We ran r²SCAN on an O atom (bonded to 1 In and 3 Zn; 3.10 Å from the defect) at interstitial H (charge -1; as a hydroxyl; nearest metals Zn at 2.5 Å, Zn at 2.6 Å, In at 2.6 Å, In at 2.8 Å and Ga at 2.8 Å) in a-InGaZnO (In:Ga:Zn = 2:1:1) (remark: not checked against measurements; a learned potential made the glass; metals trap two of the electrons, and in HSE06 such forms are almost never as stable as charge +1; includes a lasting rearrangement of the glass; without the cell's charged background, about 0.2 eV higher per unit of positive charge; with the core hole its sign may differ) and found that its initial-state oxygen 1s core-electron binding energy minus its mean value in the film without defects is 0.13 eV and its initial-state contribution to the O 1s binding energy shift, referenced to the same atom with no defect present is 0.04 eV.
We ran scalar-relativistic CCSD(T) on a neutral N atom interacting with a neutral Se atom in vacuum (lowest unrestricted SCF solution located) (remark: unlike r2SCAN's) and found that its excess of α over β electrons at an interatomic distance of 0.4 Å is 1.
We ran PBEsol ΔSCF on r2SCAN+rVV10 geometries on a C atom (in C4H12HfO4; bonded to 3 H and O; C-O 1.45 Å) of reacted Hf(OMe)4 (turned into C4H12FHfO4 (with F from the slab, on Si)) on β-Si3N4(0001) with 6.0 F and 6.0 NH per nm² (surface concentration Γ = 0.67 nm⁻²) (remark: its lab check passed, but had no case like this; other products may be lower) and found that its C 1s BE (vs. E_vac of the adsorbate-free surface, one-point calibration to experiment) is 291.78 eV.
We ran r2SCAN + T-matrix and Boltzmann transport on the Cu interstitial in alpha-Al₂O₃ (charge state +1, free-carrier scattering neglected, defect concentration 1 × 10²⁰ cm⁻³) (remark: this method missed its lab check on dopants that give free carriers; the defect's scattering is probably a little low; rough, as an atom is too loosely held to be harmonic) and found that its κ_L (⊥ c, 300 K) is 29.6 W/m·K and its κ_ph(300 K) along c is 30.8 W/m·K.
We ran r²SCAN on a Cu substitutional in Ge-I (most stable geometry for each charge state) (remark: the spin is unsure) and found that its acceptor level (−1/0) above E_v is 0.04 eV, its dε(0/-1)/dP, referenced to the VBM is -4 meV/GPa and its pressure coefficient of the energy separation from the (0/-1) level up to the CBM is 50 meV/GPa. Experimentally, Ge (Fd-3m) has a defect level above the valence band of 0.04 eV (for Cu, acceptor, first hole).
When the reaction Cu(Cp)* → Cu* + (Cp)* on Al-terminated θ-CuAl2(001) is calculated with harmonic transition-state theory on RPBE//rev-vdW-DF2 (remark: the saddle has no imaginary mode on a rigid slab; the surface itself rearranges), the log10 k_fwd (s⁻¹) at 200 °C is 5.8, the log10 k_fwd (s⁻¹) at 300 °C is 6.9 and the log10 k_fwd (s⁻¹) at 400 °C is 7.7.
We ran ωB97X-D3(BJ) on gaseous Ir(C2H4)(SiH3)2(acac) (acac: acetylacetonate) and found that its electric dipole magnitude is 4.86 D.
We ran PBEsol on cubic Laves phase Al2Lu in Fd-3m (remark: not checked against measurements) and found that its ballistic-limit conductance per cross-sectional area, current crossing the (001) plane is 0.525 ×10¹⁵ S/m², its ballistic-limit conductance per cross-sectional area, current crossing the (110) plane is 0.542 ×10¹⁵ S/m², its ballistic-limit conductance per cross-sectional area, current crossing the (111) plane is 0.550 ×10¹⁵ S/m² and its average Sharvin conductance per unit area over all plane orientations is 0.539 ×10¹⁵ S/m².
When the gas-phase reaction LaCl → La + Cl is calculated with PBE0-D3(BJ) (remark: not checked against measurements; a ground state's spin is unsure; spin-orbit coupling is treated only roughly), the bond-breaking enthalpy at 298 K is 501.5 kJ/mol and the entropy of reaction at 298 K and 1 bar is 91 J/(mol K).
We ran RPBE//rev-vdW-DF2 on AlHI(ads) → AlI(ads) + H(ads) on Al-terminated Al₃Ta(110) (remark: the top lies below the separated reactants or products) and found that its E_a from the adsorbed reactant is 0.46 eV.
When AlCl₃ adsorbed on GaN(101̄0), with one F on each top Ga and one H on each top N (not dissociated, surface concentration 1.01E14 cm-2) is calculated with r2SCAN+rVV10 (remark: at best metastable, as a reacted form is lower in r2SCAN+rVV10), the distortion energy of the surface on adsorption is 0.24 eV, the energy cost of distorting the adsorbate from its free geometry to its adsorbed geometry is 0.40 eV, the interaction energy of the deformed adsorbate and surface is -2.32 eV, the E_c^nl contribution to E_ads is -0.37 eV, the ΔZPVE upon adsorption is 0.03 eV and the top harmonic vibrational wavenumber of the adsorbate is 604 1/cm.
When the gas-phase dissociation SnCl2(PMe3)⁻ → SnCl(PMe3)⁻ (as loosely held pieces) + Cl is calculated with ωB97M-V//ωB97X-D3(BJ) (remark: not checked against measurements; a ground state's spin is unsure), the dissociation energy (T = 0 K) is 4.16 eV.
When gaseous As(OMe)3⁻ (doublet, anion of: trimethoxyarsine) is calculated with ωB97X-D3(BJ) (remark: the ion is at best metastable), the length of the shortest bond between central As and ligand O is 1.819 Å, the longest center-to-ligand As–O distance is 2.054 Å, the smallest angle subtended at arsenic by two bonded oxygen atoms is 86 degrees and the maximum bond angle θ(O-As-O) is 173 degrees.
We ran r2SCAN+rVV10 on ZnEt2 adsorbed on amorphous HfO2 with 6.7 OH per nm² (not dissociated, surface concentration 0.84E14 cm-2) (remark: one small patch, and a learned potential made the glass) and found that its q_ads (Bader, net) is -0.04 e and its adsorption-induced vacuum level shift is 0.34 eV.
When Hf in place of one Nb atom 0.7 Å below the Si-terminated NbSi2(10-12) surface is calculated with r2SCAN+rVV10 on rescaled rev-vdW-DF2 geometries (remark: the same calculation in rev-vdW-DF2 missed its lab check on pure metals), the E_f(Hf_Nb) with respect to solid Hf and Nb is 0.11 eV and the solute segregation energy (zero at the corresponding site 4.1 Å deep, negative where this site is more stable) is -0.20 eV.
When polar o-HfO₂ with 3.12% of the cations replaced by Ca and 1.56% of the O sites left vacant as compensation ((111) film, ε_xx = ε_yy = +3%, single SQS cell (Hf₃₁CaO₆₃)) is calculated with r2SCAN+rVV10, the mean Born charge of calcium is 2.52 e, the mean Born charge of hafnium is 5.17 e and the mean Born charge of oxygen is -2.58 e.
When gaseous TiCl3(O2CH) (name: trichloro(formato)titanium) is calculated with binary-encounter-Bethe (BEB) theory on Hartree-Fock orbitals with an ωB97M-V threshold (remark: not checked against measurements; Hartree-Fock's electronic state may differ from DFT's), the peak total electron-impact ionisation cross-section is 15.5 Å² and the electron energy at the peak of the ionisation cross section is 82 eV.
We ran r2SCAN+rVV10 on initially bare AlN(10-10), after replacing 1.1 N per nm² by 3 Cl each (0.93 nm² cell) and found that its E_vac(modified) − E_vac(unmodified), each relative to the potential deep in the slab is 1.39 eV.
When the dissociation of gaseous Fe(CO)(NO) into Fe(NO) and CO is calculated with PBE0-D3(BJ)//ωB97X-D3(BJ) (remark: not checked against measurements; a ground state's spin is unsure), the bond dissociation energy D_0 is 1.52 eV.
When the reaction Si(CH3)3(OC(CF3)(CHC(CF3)(O)))* → hfac* + Si(CH3)3* on Cu(111) (hfac: hexafluoroacetylacetonate) is calculated with harmonic transition-state theory on rev-vdW-DF2 (remark: this method missed its lab check on barriers), the log10 k_fwd (s⁻¹) at 200 °C is -1.9, the log10 k_fwd (s⁻¹) at 300 °C is 0.7, the log10 k_fwd (s⁻¹) at 400 °C is 2.5, the log10 k_b (s⁻¹ per site, unit coverages) at 300 °C is 3.0 and the log10 of the reaction probability per incident gas molecule at 300 °C is -12.1.
We ran r2SCAN molecular dynamics on the recoil ejection of SiH2 from the surface of HCl-modified H-Si(111) (originally one H on each top Si, 1.7 HCl/nm² added) (entire SiH₂ fragment knocked perpendicularly away from the surface, initially held by 2 Si–Si bonds with its Si atom 0.93 Å lower than the highest atom, lateral cell area 1.15 nm², 0 K) (remark: not checked against measurements) and found that its estimated final outward KE of escaped SiH₂ following a recoil of 6.658 eV is 0.45 eV and its estimated final outward KE of escaped SiH₂ following a recoil of 7.294 eV is 1.06 eV.
When the reaction Ru(tmm)(CO)3 → Ru(tmm)(CO)2* + CO (Ru(tmm)(CO)3 = tricarbonyl(trimethylenemethane)ruthenium) at a full inhibitor layer of (dimethylamino)trimethylsilane (bound by SiMe3(NMe2) + H* → SiC3H9* + C2H7N; 0.7 per nm²) on methylated amorphous SiO₂ as a model for SiOCH, with 2.8 Si–CH₃ nm⁻² and 1.4 OH nm⁻² (cell footprint 1.45 nm²) is calculated with HSE06-D3(BJ)//r2SCAN+rVV10 (remark: not checked against measurements; one patch of a glass that a learned potential made; the slab may have a lower form), the transition-state energy relative to the separated reactants is 1.30 eV, the E_a from the adsorbed state is 1.93 eV, the increase in TS energy caused by the inhibitor, relative to the uninhibited surface, each at its best site is 0.15 eV, the energy of the adsorbed products relative to the separated reactants is 1.05 eV and the overall reaction energy, separated reactants to separated products is 1.31 eV.
We ran CCSD(T)//ωB97X-D3(BJ) on gaseous Zr(SiH3)Cl3 (name: trichloro(silyl)zirconium) (remark: not checked against measurements) and found that its vertical IE is 9.61 eV, its adiabatic ionization energy (AIE) is 8.97 eV, its vertical electron affinity is 1.32 eV, its adiabatic electron affinity (EA_a) is 1.77 eV and its vertical detachment energy of the anion is 2.15 eV.
We ran r2SCAN + a Boltzmann size-effect model on Li₂AgAl in F4̄3m, No. 216 ((111)-oriented single crystal, current direction [101̄], completely diffuse boundary scattering at the surfaces) (remark: not checked against measurements; its bulk resistivity comes from a calculation that missed its lab check) and found that its thin-film resistivity at 295 K and 5 nm thickness is 15.7 μΩ cm, its thin-film resistivity at 295 K and 10 nm thickness is 11.2 μΩ cm and its thin-film resistivity at 295 K and 20 nm thickness is 8.78 μΩ cm.